DFT results

HF attack on Ge(GeH3)3–OH (molecular model of germanium) in water with cleavage of the Ge–O bond, 3 further explicit waters, etchant at 1 mol/L, direct path with no adduct by LC-ωPBE-D3(BJ)/SMD//B3LYP-D4 (remark: this method missed its lab check; the change with temperature is unreliable) → base-10 logarithm of the per-bond Eyring rate in s⁻¹ at 80 °C and an etchant concentration of 1 mol L⁻¹ 0.2
the aqueous cleavage of the Sn-O bond of Sn(OH)3-OSn(OH)3 (a cluster model of SnO2) by OH⁻, 2 further explicit waters, etchant at 1 mol/L, hydrolysis by r²SCAN-D4/SMD//B3LYP-D4 (remark: this method missed its lab check; includes the metal's uptake of water; the metal may hold too few waters; forms with a further bridge, which can be much lower, were left out) → relative Gibbs energy of the pre-reactive complex (25 °C, separated reactants as zero) -144.2 kJ/mol, Gibbs free energy of activation for Sn–O bond cleavage at 25 °C relative to the separated reactants -99.0 kJ/mol, product-complex free energy at 25 °C, referenced to the free reactants -110.2 kJ/mol
C interstitial solute at the 70° (10 -6 -4 1)/(8 -6 -2 -9) asymmetric GB in hcp-Ru, site ranked 29 of 94 from the most stable by a learned potential, 0.99 solute atoms per nm² by r2SCAN (remark: not checked against measurements) → impurity segregation energy from the most stable site in the ruthenium bulk (negative if the impurity is bound) -0.99 eV
β-Si3N4(0001) with 6.0 OH and 6.0 NH per nm², reaction O-H* + MoOF4 → O-MoOF3* + HF, 1.50 nm² cell, gas at 10 Pa by transition-state theory on HSE06-D3(BJ)//r²SCAN+rVV10 (remark: r2SCAN+rVV10 missed its lab check on sticking probabilities; from a constrained structure, not a true saddle; includes a surface proton's move; the slab has a lower form; with estimated vibrations) → Arrhenius activation energy of the reaction from the adsorbed state at 250 °C 1.23 eV, log10[k(250 °C)/s⁻¹] for the adsorbed precursor state reacting 1.3
monoclinic (P21/c) Hf0.5Zr0.5O2 with Ce on 12.5% of the cation sites, clamped to the polar phase's (001) plane at 0% biaxial strain, in its own lowest orientation, one quasi-random Hf14Zr14Ce4O64 cell by r²SCAN+rVV10 → mean net Bader charge of Ce 2.41 e, mean net Bader charge of Hf 2.72 e, mean net Bader charge of Zr 2.68 e, mean net Bader charge of O -1.33 e
gaseous AlH(OH2)⁻, doublet, in loosely held pieces, anion of: aquahydridoaluminium by ωB97X-D3(BJ) → vibrational zero-point energy 0.751 eV, lowest harmonic vibrational frequency 96 cm-1, highest harmonic vibrational frequency 3814 cm-1
surface step H2O* + I* → HI* + OH* on δ-Ni2Si(100) terminated by Ni, with Miller indices referred to axes b < a < c by harmonic transition-state theory on r²SCAN+rVV10//rev-vdW-DF2 (remark: the same calculation in rev-vdW-DF2 missed its lab check on barriers) → common logarithm of the rate constant of the forward reaction in s⁻¹ per site, at 200 °C and unit coverages -1.3, common logarithm of the rate constant of the forward reaction in s⁻¹ per site, at 300 °C and unit coverages 0.9, common logarithm of the rate constant of the forward reaction in s⁻¹ per site, at 400 °C and unit coverages 2.5, log10 of the reverse rate constant in s⁻¹ at 300 °C, per site at unit coverages 11.7
the reaction Si(CH3)2* → SiCH3* + CH3* on W(110) by harmonic transition-state theory on rev-vdW-DF2 (remark: this method missed its lab check on barriers) → log10 kf(200 °C) in s⁻¹ 11.2, log10 kf(300 °C) in s⁻¹ 11.5, log10 kf(400 °C) in s⁻¹ 11.7, log10 of the reverse rate constant in s⁻¹ at 300 °C, per site at unit coverages 2.1
α-cristobalite SiO2(101) with 4.9 single silanols per nm², band of the O-H stretch of OH bonded to Hf (the higher in wavenumber of 2 such; one mode per cell) at the reacting site after the step Hf-O-H* + SiH3(NiPr2) → Hf-O-SiH3* + HNiPr2 (earlier: HfCl4 binds at O-H and loses Cl as HCl, then H2O replaces the grafted group's Cl with OH, releasing HCl (three times)), 1.6 nm² cell by PBEsol (remark: the product may have lower forms) → average length of the bonds undergoing the stretching vibration 0.969 Å
Si0.25Ge0.75(001)-(2×1) with H background coverage around the reaction site, fully strained to Si (−3.0%), reaction Si2H6(g) → SiH3* + SiH3* (dissociative adsorption) at the two atoms of one dimer (bare Si and bare Si), 2.36 nm² cell by r²SCAN+rVV10 (remark: this method missed its lab check on barriers; one random arrangement of the alloy) → forward reaction barrier from the adsorbed state 0.43 eV, relative energy of the transition state (zero = separated reactants) -0.04 eV, Ea,rev 2.58 eV, energetic span of the reaction path (largest rise from any state to a later one) 0.43 eV
boron–xenon neutral-atom pair in isolation, lowest electronic state found, relative to the separate atoms by scalar-relativistic PBE0 (remark: not checked against measurements) → V(r = 0.15 Å) 8897.8 eV, V(r = 0.2 Å) 5201.0 eV, V(r = 0.25 Å) 3247.6 eV, V(r = 0.3 Å) 2144.8 eV, V(r = 0.35 Å) 1494.9 eV, V(r = 0.4 Å) 1087.3 eV
interstitially incorporated Na in amorphous Ta4N5, relaxed from the largest voids, mean over sites by r2SCAN (remark: this method missed its lab check; a learned potential made the glass; the glass settled further at some sites; single hops understate the barrier to diffusion) → smallest single-jump activation barrier 2.06 eV, solution energy at the saddle point of the lowest-barrier hop, relative to bulk Na 2.11 eV
polar o-phase (Pca21) ZrO2 (100) film with 6 layers of metal ions and vacuum on both sides, polar axis c, 2×1 cell, bare by r²SCAN+rVV10 (remark: not checked against measurements) → mean bond length in cation plane 1 from each surface, averaged over both sides 2.056 Å, mean bond length in cation plane 2 from each surface, averaged over both sides 2.119 Å, mean bond length in cation plane 3 from each surface, averaged over both sides 2.133 Å
CH2CHCH2 adsorbed on Ir(111), 1.03 nm² cell by optB88-vdW//rev-vdW-DF2 → mean formation energy per adsorbate at 1.0 per nm², against CH4(g) and H2(g) 1.64 eV, mean formation energy per adsorbate at 1.9 per nm², against CH4(g) and H2(g) 1.70 eV, mean formation energy per adsorbate at 2.9 per nm², against CH4(g) and H2(g) 1.76 eV, mean formation energy per adsorbate at 3.9 per nm², against CH4(g) and H2(g) 1.84 eV, mean formation energy per adsorbate at 4.8 per nm², against CH4(g) and H2(g) 2.24 eV, mean formation energy per adsorbate at 6.8 per nm², against CH4(g) and H2(g) 2.96 eV
aq. reaction forming SiF4 plus Ge(OH)4 from HF plus SiF3(OGe(OH)3), undissociated molecules at 1 mol/L in pure water, no explicit solvent by PBE0-D3(BJ)/SMD//B3LYP-D4 (remark: checked against only a few measurements; the continuum hydrates HF too weakly) → ΔG of reaction (25 °C) -14.6 kJ/mol
nickel disilicide, open ledge with line direction [11-2] on the (111)-oriented surface, fluorite structure, unreconstructed, terrace ending in a whole Si-Ni-Si layer, one layer high, from the vicinal (132) surface with terraces 7.6 Å wide, lowest-energy edge termination in PBEsol at midway chemical potentials, whose least coordinated atom is Si with 5 neighbours, stoichiometric by LDA on rescaled PBEsol geometries (remark: the same calculation in r2SCAN+rVV10 missed its lab check) → step energy per repeat unit along the edge 1260 meV, formation energy per unit length of step edge 191.8 meV/Å
bare NiAl(110) surface, surface Ni atom (bonded to H, 6 Al and 4 Ni, and to Si of the adsorbate; level with the adsorbate-free surface's top heavy atom; one of 2 alike) beside intact adsorbed SiH3(NMe2), coverage 1.08 per nm² by r²SCAN on r²SCAN+rVV10 geometries → Bader effective charge of nickel in the ground state -1.36 e, final-state partial charge on Ni from Bader analysis, including the charge of the core hole -0.59 e
isolated Cu adatom at an Ta-alloyed close-packed step edge on Cu(100) (Ta in alternate edge sites) by r²SCAN+rVV10 (remark: the slab's magnetism may be an artefact; the added element's arrangement is assumed) → energy change on moving from the terrace to the foot of the step -0.513 eV
the gas-phase reaction B(NEt2)3 + H2S → B(NEt2)2(SH) + HNEt2 by CCSD(T)//PBE0-D3(BJ) (remark: not checked against measurements) → heat of reaction at 298 K (ΔH, negative if exothermic) 20.6 kJ/mol
titanium monosilicide [#62], random distribution of Ti on the Si sublattice, 6.2 per 100 lattice sites, or 12% of the Si sites by PBEsol → shortest Si–Si distance 2.34 Å, minimum Si–Ti nearest-neighbor distance 2.40 Å, shortest Ti–Ti distance 2.43 Å
polar orthorhombic (Pca21) Hf0.5Zr0.5O2 with La on 6.25% of the cation sites and compensating vacancies on 1.56% of the O sites, (111) film at +3% biaxial strain, one quasi-random Hf15Zr15La2O63 cell by LDA (remark: not checked against measurements) → a-axis length 5.281 Å, lattice constant b 5.088 Å, c-axis length 5.104 Å
hydroxylated monoclinic HfO2(-111), with 2.3 terminal OH and 2.3 bridging OH per nm², surface O atom (bonded to 3 Hf, and to Hf of the adsorbate; 1.0 Å below the adsorbate-free surface's top heavy atom) beside the adsorbed product of the step O-H* + O-Hf(NEtMe)3* → (O)2Hf(NEtMe)2* + HNEtMe (earlier: Hf(NEtMe)4 binds at O-H and loses NEtMe as HNEtMe), coverage 0.76 per nm² by r²SCAN ΔSCF on r²SCAN+rVV10 geometries (remark: its lab check passed, but had no case like this; the product may have lower forms) → O 1s binding energy (referenced to the vacuum level of the adsorbate-free surface, calibrated to one measured line) 535.25 eV, O 1s BE shift from the substrate signal 0.05 eV, initial-state term of ΔEB(O 1s) relative to the substrate line 0.13 eV, final-state (screening) contribution to the O 1s binding energy shift from the substrate line -0.08 eV
La2RhIn8 intermetallic [#123], r2SCAN structure by LAK + Boltzmann transport with a constant mean free path (remark: the same calculation in r2SCAN missed its lab check; so anisotropic that a polycrystal's value can lie far from the mean) → 1/(e·abs(mean RH)) at 295 K 1.50 ×10²² cm⁻³, Hall mobility per nm of mean free path at 295 K 2.32 cm²/(V s)
Al/GaN(10-10) (single adatom, bare surface), unreacted with the surface by r²SCAN+rVV10 (remark: this method missed its lab check) → −E_ads, relative to the free atom (positive for stable adsorption) 3.09 eV